DFT results

In2AuSb3 [Imm2], (010) surface, 7.0 Å film / r²SCAN+rVV10 / work function Φ 4.9 eV
orthorhombic HfWO$_{4}$ (010) surface [Cmmm], film thickness 6.9 Å / r2SCAN / work function Φ 3.2 eV
CsCl-type AuMg (110) surface, film thickness 18.4 Å / PBE+D3(BJ) / work function Φ 4.1 eV
monoclinic TiSnSe$_{4}$ [P2/m], two-dimensional structure, 1 monolayer / r2SCAN / work function Φ 5.8 eV
Ti2O, (10-10) film, about 10 Å thick, with Ag for the outermost Ti / PW91 / work function Φ 3.7 eV
monoclinic Al$_{2}$Cu (100) surface [C2/m], film thickness 6.7 Å / LDA / work function Φ 4.4 eV
GaTaTe4 [P2/m], sheet, 3 layers / PBE+D3(BJ) / work function Φ 4.9 eV
trigonal IrPd$_{2}$NiSi$_{2}$ (11$\bar{2}$0) surface [P3m1], film thickness 7.9 Å / PBE / work function Φ 4.9 eV
ZrTaC2 [R-3m], (10-10) surface, 4.6 Å film / PBE / work function Φ 4.2 eV
Bi2Sb2SeSTe4, Sn substituting for Sb (site 2 of 2) in a sheet, 1 in 4 / PBEsol (remark: doubtful) / work function Φ 5.6 eV
orthorhombic ThCoGa$_{4}$ (110) surface [Cmcm], film thickness 4.0 Å / r2SCAN / work function Φ 3.9 eV
MoSi2-type Au2Al [I4/mmm], (001) surface, 8.7 Å film / r2SCAN / work function Φ 4.7 eV